We ran PET-OMat-S (machine-learned potential) on Ca2NiPd (Fm-3m) and found that its cell volume per atom is 21.1 Å^3/atom.
When ZnSrLiF6 (No. 149) (+0.75% equibiaxial strain in (0001)) is calculated with PBEsol, the cell volume per atom is 13.4 Å^3/atom.